Simulation summary

Crystal & Space group & Functional & Ti 3d projected DOS at the Fermi level (states/eV per Ti atom) & Fe 3d projected DOS at the Fermi level (states/eV per Fe atom) & Co 3d projected DOS at the Fermi level (states/eV per Co atom) & Pt 5d projected DOS at the Fermi level (states/eV per Pt atom) & Al 3p projected DOS at the Fermi level (states/eV per Al atom) \\
\hline
Al2Pt2CoFeTi2 & P-4m2, #115 & r2SCAN meta-GGA & 0.54 & 0.64 & 0.17 & 0.19 & 0.17 \\